hydroxylated anatase TiO2(001), with 4.7 terminal OH per nm², surface O atom (bonded to 2 H and Ti; donating an H bond to O; 0.1 Å above the adsorbate-free surface's top heavy atom) beside reacted SiH2I2 (split into H2ISi (on O) and I (on Ti)), coverage 0.78 per nm² by r2SCAN ΔSCF on r2SCAN+rVV10 geometries (remark: its lab check passed, but had no case like this; the real surface's full reconstruction is left out; other products may be lower) → O 1s core ionization energy (relative to the vacuum level of the surface with no adsorbate, calibrated using one experimental peak) 538.92 eV, O 1s CLS relative to the substrate component 3.27 eV, initial-state component of the O 1s binding energy shift with respect to the substrate line 1.22 eV, final-state component of the O 1s CLS (referenced to the substrate line) 2.05 eV
pristine ruthenium (0001) substrate, O atom (bonded to C and Ti) of intact adsorbed Ti(OiPr)4, adsorbate coverage of 0.63 per nm² by RPBE ΔSCF on r2SCAN+rVV10 geometries (remark: its lab check passed, but had no case like this; a charge-transfer final state, so the main line may lie higher) → O 1s core-level binding energy relative to EF (calibrated against one experimental peak) 531.25 eV